Computed values

mBJ gives MgZnO$_{2}$ (space group R$\bar{3}$m) ((0001) in-plane biaxial strain of +1%) a directionally averaged hole effective mass (harmonic mean) of 1.524 m_e.
SevenNet-l3i5 (machine-learned potential) predicts that SnGeO4 (space group P-421m) has a shear modulus (VRH average) of 100.5 GPa, a Young's modulus E in the Hill approximation of 255.2 GPa, a C$_{11}$ of 231.0 GPa, a C$_{12}$ of 133.5 GPa, a C$_{13}$ of 139.6 GPa and a C$_{33}$ of 434.5 GPa.
PBEsol gives Ru$_{4}$GeSi$_{3}$ (space group R3) ((11$\bar{2}$0) in-plane biaxial strain of +3.6%) a c lattice constant of 8.550 Å, a density ρ of 8.432 g/cm3, an average nearest-neighbour interatomic distance of 2.395 Å, a smallest first-neighbour distance of silicon of 2.364 Å, a maximum first-shell bond length around silicon of 3.087 Å and an out-of-plane strain ε$_{⊥}$ for the (11$\bar{2}$0) orientation of -2.445 %.
rVV10 predicts that GeSi$_{2}$C$_{3}$ (space group P3m1) has a computed minimum direct band gap of 3.267 eV.
PBEsol predicts that NbSiC$_{2}$ (space group P3m1) has a bulk modulus of 205 GPa.
PET-OMat-S (machine-learned potential) gives CaFeCoP2 (space group I-4m2) a shear modulus (VRH average) of 58.90 GPa, a Young's modulus E in the Hill approximation of 137.5 GPa, a C$_{11}$ of 244.8 GPa, a C$_{12}$ of 66.73 GPa, a C$_{13}$ of 50.58 GPa and a C$_{33}$ of 41.97 GPa.
HSEsol gives CeH3O3 (space group P63/m) a magnetic moment per atom of 0.14 μB/atom.
rev-vdW-DF2 gives ScGe2SbTe5 (space group P3m1) (-1.5% biaxial strain in the (0001) plane) a directionally averaged hole effective mass (harmonic mean) of 0.126 m_e, an E$_{strain}$ of 3.521 meV atom⁻¹ and a mean in-plane normal stress in the tension-positive convention of -1.288 GPa.
PBE predicts that CoNiSn$_{2}$ (space group Pmm2) (+1.2% [100] uniaxial strain) has a volume of 16.8 Å³ per atom.
PBEsol predicts that Pb$_{8}$S$_{7}$Se (space group P2/m) ((001) in-plane biaxial strain of +1.5%) has an E$_{strain}$ of 2.849 meV atom⁻¹ and a mean in-plane normal stress in the tension-positive convention of 1.171 GPa.
PBE predicts that PtNi2TeO6 (space group R3) (remark: doubtful) has a formation energy per atom of -0.64 eV atom⁻¹.
PBEsol gives FeCoPtPd (space group Pmmm) a magnetic moment per atom of 1.37 μB/atom.